First-principles data

* CH3C(C)CH2 on the (111) surface of rhodium: rev-vdW-DF2 minimum adsorbate–surface C–Rh distance 1.97 Å, longest C-C bond length in the adsorbate 1.51 Å, C–H bond distance in the adsorbate 1.10 Å